Simulation summary

layered hexagonal (held flat) AlN with Zn on 8.33% of the cation sites and Hf on 8.33% of the cation sites, clamped to the wurtzite phase's (0001) plane at +3% biaxial strain, one quasi-random Al40Zn4Hf4N48 cell by r2SCAN meta-GGA (remark: not checked against measurements) → lattice constant a 3.261 Å, lattice constant c 4.377 Å
c-Si (Fd-3m) containing 1.5×10²¹ Mn atoms per cm³ on lattice sites (3.12 at.%), neutral dopants in a periodic supercell, undoped r2SCAN lattice parameters, without SOC by HSE06 on r2SCAN geometries (remark: not checked against measurements; its carriers are neither clearly free nor bound; the valence band edge is ill-defined) → shift on doping of the lowest level into which the valence band edge splits (majority spin) -0.523 eV, spectral weight of the lowest level into which the valence band edge splits (majority spin) 47 %, shift on doping of the second-lowest level into which the valence band edge splits (majority spin) 1.072 eV, spectral weight of the second-lowest level into which the valence band edge splits (majority spin) 46 %
HfZrO4 (Pc), W on Hf's site next to interstitial H, net spin 1 μB at charge 0 and 2 μB at charge -1, in a metastable form at charge 0 by HSE06 hybrid DFT (remark: such barriers missed their lab check, and real ones can be far lower) → classical capture barrier from the configuration-coordinate curves (electron capture at charge 0) 0.08 eV, Marcus capture barrier (electron capture at charge 0) 0.08 eV
C on O's site with added H near the interface of amorphous Al2O3 on β-Ga2O3(-201), interface 1, 0.8 Å deep in β-Ga2O3 by r2SCAN meta-GGA (remark: one site in one model; not checked against measurements) → binding energy (positive if bound) relative to a free H atom (charge 0 before and after) 2.59 eV, binding energy (positive if bound) relative to a free H atom (charge -1 before and after) 3.59 eV, binding energy (positive if bound) relative to a free H atom (Fermi level at the CBM of β-Ga2O3) 3.59 eV
diamond-cubic Ge (Fd-3m), Bi substitutional adjacent to a S substitutional, at the measured lattice, charge +1, atom: Bi with 3 Ge at 2.69 Å and 1 S at 3.22 Å, part of the defect by HSE06 ΔSCF on r2SCAN geometries (remark: such values missed their lab check, which had only other elements; one k-point can split like atoms by about 0.3 eV; the frozen core may make Bi's shifts too large) → core-level Bi 4f binding-energy shift (relative to Bi on Ge's site at charge +1) -0.61 eV
wurtzite AlN (P63mc), substitutional Zr impurity at the Al site, uncharged, spin magnetic moment 1 μ_B by r2SCAN + T-matrix (remark: not checked against measurements; leaves out scattering by the defect's spin or reorientation; the change in the bonds probably reaches beyond the atoms calculated; the force constants are rough) → lowest resonant phonon-scattering frequency (sharp or broad, from the scattering phase shifts) 1.8 THz
gaseous BMe2F, name: fluorodimethylborane by binary-encounter-Bethe (BEB) theory on G0W0 levels//ωB97X-D3(BJ) (remark: not checked against measurements) → electron energy at the peak of the ionization cross section 82 eV
surface step AlH(CH3)2* → AlH(CH3)* + CH3* on aluminum/copper-terminated θ-CuAl2(101) by harmonic transition-state theory on r2SCAN+rVV10//rev-vdW-DF2 (remark: the same calculation in rev-vdW-DF2 missed its lab check on barriers; it probably has a faster way to split) → log10 of the forward rate constant in s⁻¹ (200 °C) 10.3, log10 of the forward rate constant in s⁻¹ (300 °C) 10.6, log10 of the forward rate constant in s⁻¹ (400 °C) 10.8, log10 of the backward rate constant in s⁻¹ (300 °C, per site at unit coverages) 9.7, log10 of the reaction probability per collision from the gas (300 °C) 0.0